formula  system  method  remark  O–Ru bond length [Å]  height above the topmost non-hydrogen atom of the adsorbate-free surface [Å]
pristine ruthenium (0001) substrate  O atom (bonded to Ru) of intact adsorbed RuO4, adsorbed at a surface density of 0.99 × 10¹⁴ per cm²  r2SCAN+rVV10  partly dissociated, with a bond stretched by over 18%; at best metastable, as a reacted form is lower  1.67  3.4